Computed values

Q: What does LAK on r²SCAN geometries give for an H atom (neighbours Ga at 1.62 Å (which has 3 O), In at 1.91 Å (4 O); nearest O at 2.76 and 2.76 Å) at an O vacancy holding one H (charge -1; as H on metal; the missing O was bonded to 2 In and 1 Ga; nearest metals Ga at 1.7 Å, In at 1.9 Å, Ga at 3.3 Å, Zn at 3.6 Å and In at 3.7 Å) in amorphous InGaZnO4 of low density (4.75 g/cm³) (remark: such values missed their lab check, which had only other elements; a learned potential made the glass; it may ionize in a larger cell; metals trap two of the electrons, and in HSE06 such forms are almost never as stable as charge +1)?
A: The quadrupole coupling C_Q of ²H is 0.102 MHz and the field-gradient asymmetry η is 0.07.

Task: estimate the r²SCAN result for the Σ75 52.2° asymmetric (3 -4 0)/(2 -11 10) GB in fcc Ir with segregated O (most stable arrangement found, 1.8 solute atoms per nm²) (remark: the solute changed the boundary's structure).
Answer: shortest O-Ir distance 1.91 Å, mean Bader charge of the O solute atoms -0.89 e and mean Voronoi volume of the O solute atoms 13.6 Å³

Task: estimate the LDA result for Ruddlesden-Popper Sr5Ti4O13 ((001) film at -3% biaxial strain, space group Ccce, the ideal Ruddlesden-Popper cell's axes a ≤ b, single domain at 0 K and fixed strain) (remark: the same calculation in r2SCAN+rVV10 missed its lab check).
Answer: permittivity between fields of ±1 MV/cm (normal to the film) 78.9, polarization induced by 1 MV/cm (normal to the film) 6.90 μC/cm² and energy density stored at 1 MV/cm (normal to the film) 3.38 J/cm³

Task: estimate the optB88-vdW//rev-vdW-DF2 result for the (011) NiSi surface [Pnma] (outer planes as cut: Si2/Ni2/Ni2/Si2 at depths of 0.0/0.8/1.1/1.9 Å, axes: 5.2 × 3.4 × 5.6 Å) (remark: not checked against measurements).
Answer: surface energy 1.7 J/m²

Task: estimate the DD-r²SCAN result for substitutional Ca on the Ga site (CaGa) in GaN (lowest-energy configuration for each charge state) (remark: not checked against measurements).
Answer: lowest principal value of the elastic dipole (positive if it expands the crystal) (charge -1, Fermi level at the valence band top) 13.9 eV, middle principal value of the elastic dipole (positive if it expands the crystal) (charge -1, Fermi level at the valence band top) 14.9 eV and highest principal value of the elastic dipole (positive if it expands the crystal) (charge -1, Fermi level at the valence band top) 14.9 eV

Q: What does r²SCAN give for the H-O pair (H$_{\mathrm{i}}$–O$_{\mathrm{i}}$) in bixbyite In$_{2}$O$_{3}$ (charge +1, C1 symmetry, local vibrational mode: the highest of 4, mainly a stretch of O-H) (remark: rough, as the stretch pulls hard on its neighbours)?
A: The harmonic wavenumber is 2618 cm-1, the harmonic wavenumber (80-site cell, one k-point) is 2636 cm-1, the harmonic wavenumber (D in place of the defect's H) is 1919 cm-1 and the harmonic wavenumber (¹⁸O in place of ¹⁶O at an O 1.02 Å from the defect's H) is 2607 cm-1.

Q: What does r²SCAN give for antiperovskite Sc$_{3}$SnC (crystal structure from r2SCAN)?
A: The product ρλ of resistivity and mean free path (constant mean free path) is 19.8 ×10⁻¹⁶ Ω m².

Q: What does PBEsol ΔSCF on r²SCAN geometries give for an O atom (bonded to 2 Si at 1.62 to 1.64 Å with an angle of 132°; 3.7 Å into the amorphous SiO2 from the electrode's outer plane) in a stack of SiO$_{2}$ (amorphous) between the (111) faces of two platinum electrodes (remark: atoms' shifts narrowly missed their lab check; one small model of the interface; the stack has a lower, rebuilt form; the oxide's binding energies are probably too high)?
A: The core-level O 1s binding energy (from the Fermi level, calibrated to one measured line) is 531.66 eV.

Task: estimate the optB88-vdW//rev-vdW-DF2 result for the reaction RhCp(CO)2* → RhCp(CO)* + CO* on Rh(111) (remark: this method puts whole depositions too far uphill).
Answer: reaction energy (each species adsorbed separately) -0.46 eV

Task: estimate the PBE0-D3(BJ)//ωB97X-D3(BJ) result for Si$_{2}$H$_{5}$⁻ formation by electron attachment to gas-phase Si$_{2}$H$_{6}$ with loss of a neutral hydrogen atom (remark: not checked against measurements).
Answer: thermochemical threshold energy at 0 K 1.84 eV

Task: estimate the r²SCAN result for an In atom (neighbours O at 2.07, 2.08, 2.14, 2.15 and 2.17 Å; nearest metal Zn at 2.94 Å; 4.42 Å from the defect) at an O vacancy (charge +1; the missing O was bonded to 1 In and 3 Zn; nearest metals Zn at 1.9 Å, Zn at 2.5 Å, In at 2.5 Å, Zn at 2.7 Å and Zn at 3.0 Å) in amorphous In-Zn oxide (In:Zn = 1:2) (remark: not checked against measurements; a learned potential made the glass; this method's Ga and In couplings were 30 to 70% too small in two measured radicals; the isotropic part lacks core polarization; this form is never the stable one in HSE06).
Answer: isotropic ¹¹⁵In hyperfine coupling -13.4 MHz, principal ¹¹⁵In hyperfine value (smallest in size) -11.6 MHz, principal ¹¹⁵In hyperfine value (middle in size) -14.1 MHz and principal ¹¹⁵In hyperfine value (largest in size) -14.6 MHz

Q: What does r²SCAN with HSE06 band edges give for substitutional Zr on the Be site (ZrBe) in wurtzite BeO (remark: an unsure finite-size correction)?
A: The zero phonon line (hole capture at charge +1) is 5.19 eV, the relaxation energy (hole capture at charge +1) is 1.13 eV, the mean phonon energy (hole capture at charge +1) is 103 meV, the lower bound on the Huang Rhys factor (hole capture at charge +1) is 10.9, the classical barrier to nonradiative capture (hole capture at charge +1) is 3.66 eV and the emission width at 300 K (hole capture at charge +1) is 0.82 eV.

Q: What does HISS give for the O-site N dopant in amorphous InGaZnO (In/Ga/Zn = 2/3/1) (in place of an O atom that was bonded to Ga at 1.84 and 1.87 Å and In at 2.07 Å, Fermi level at the bottom of the conduction band, with 1/2 N$_{2}$ and 1/2 O$_{2}$ as references) (remark: a learned potential made the glass; not checked against measurements, and a related check on crystals missed; one site in one model)?
A: The formation energy (charge +1) is 6.89 eV and the formation energy (charge -1) is 3.13 eV.

Q: What does ωB97M-V//ωB97X-D3(BJ) give for gaseous Sn(SMe)4 (name: tetrakis(methanethiolato)tin)?
A: The S 3p share of the orbital emptied by vertical ionization is 92 %, the H 1s share of the orbital emptied by vertical ionization is 5 % and the root-mean-square radius of the orbital emptied by vertical ionization is 1.7 Å.

Q: What does r²SCAN+rVV10 give for a surface Ti atom (bonded to 5 N, and to N of the adsorbate; 0.1 Å below the adsorbate-free surface's top heavy atom) beside intact adsorbed imidazole on bare TiN(100) (coverage 0.86 per nm²)?
A: The shortest bond length Ti-N is 2.09 Å, the longest bond length Ti-N is 2.13 Å and the bond length Ti-N (to the adsorbate) is 2.25 Å.

Task: estimate the HSE06 result for hydrogen interstitial close to the amorphous SiO$_{2}$/amorphous InGaZnO$_{4}$ interface (0.6 Å into the amorphous InGaZnO4 from interface 2, bonded to 1 O at charge +1, bonded to 1 O at charge -1, Fermi level at the VBM of amorphous InGaZnO4, against H2 molecules) (remark: one site in one model; its depth differs with its charge; not checked against measurements).
Answer: formation energy (charge +1) -3.03 eV

Q: What does harmonic transition-state theory on r²SCAN+rVV10//rev-vdW-DF2 give for the reaction CH2C(CH)CH2* → CH2C(C)CH2* + H* on Mo(111) (remark: the same calculation in rev-vdW-DF2 missed its lab check on barriers)?
A: The log10 of the forward rate constant in s⁻¹ (200 °C) is 10.9, the log10 of the forward rate constant in s⁻¹ (300 °C) is 11.3, the log10 of the forward rate constant in s⁻¹ (400 °C) is 11.6 and the log10 of the backward rate constant in s⁻¹ (300 °C, per site at unit coverages) is 5.2.

Q: What does RPBE//rev-vdW-DF2 give for the reaction H2* → 2 H* on Si-terminated CoSi2(111) precovered with 16.1 Si per nm² (slab cell with a surface area of 1.12 nm²)?
A: The activation barrier from the adsorbed reactant is 0.88 eV, the reverse activation barrier from the separately adsorbed products is 1.51 eV and the energy of the transition state relative to the gas-phase reactant is 0.90 eV.

Q: What does a collision-limit estimate on PBE0-D3(BJ) with Lindemann falloff give for the gas-phase reaction SiH3N(C(CH3)(NCH(CH3)2))(CH(CH3)2) → SiH3N(C(CH3)(NCHCH3))(CH(CH3)2) + CH3 (remark: not checked against measurements)?
A: The log10 of an upper bound on the rate constant in s⁻¹ (300 °C, in 100 Pa of N2) is -7.9.

Q: What does r²SCAN+rVV10 give for monoclinic (P21/c) ZrO2 with Si on 6.25% of the cation sites (clamped to the polar phase's (001) plane at -2% biaxial strain, in its own lowest orientation, one quasi-random Zr30Si2O64 cell) (remark: the monoclinic phase is strongly distorted)?
A: The effective coordination number of Si is 4.0, the mean bond length of Si is 1.661 Å, the effective coordination number of Zr is 6.5, the mean bond length of Zr is 2.121 Å, the effective coordination number of O is 3.0 and the mean bond length of O is 2.067 Å.

Q: What does ωB97M-V//ωB97X-D3(BJ) give for the splitting of a free CF$_{3}$COF molecule into neutral CF$_{3}$CO and F fragments (parent molecule: trifluoroacetyl fluoride) (remark: not checked against measurements)?
A: The bond dissociation energy at 0 K is 5.10 eV.

Q: What does CCSD(T)//ωB97X-D3(BJ) give for the gas-phase dissociative electron attachment e⁻ + OiPr → iPr + O⁻ (parent molecule: isopropoxyl radical) (remark: not checked against measurements)?
A: The thermochemical threshold energy at 0 K is 2.47 eV.

Task: estimate the ωB97X-D3(BJ) result for gaseous TeH(OMe)⁺ (doublet, cation of: hydrido(methoxo)tellurium).
Answer: Te-H distance (center to ligand) 1.657 Å, Te-O distance 1.876 Å and H-Te-O angle 91 degrees

Task: estimate the r²SCAN+rVV10 result for (Ga, V)-codoped t-Hf$_{0.5}$Zr$_{0.5}$O$_{2}$ (P42/nmc) with dopants on 9.38% and 9.38% of cation sites, respectively (zero stress, one Hf$_{13}$Zr$_{13}$Ga$_{3}$V$_{3}$O$_{64}$ special quasirandom structure (SQS)) (remark: the tetragonal cell is distorted, and is tetragonal only on average).
Answer: volume per cation site 33.30 Å³